1. clean (100) surface of MgO, surface Mg atom (bonded to 5 O, and to Si of the adsorbate; 0.1 Å above the adsorbate-free surface's top heavy atom) beside the adsorbed product of the step Si2Cl6 → SiCl3* + SiCl3* (SiCl3 = trichlorosilyl), coverage = 0.71/nm2: HSE06 ΔSCF on r2SCAN+rVV10 geometries (remark: its lab check passed, but had no case like this; the product may have lower forms) Mg 2p3/2 BE shift from the substrate signal 0.63 eV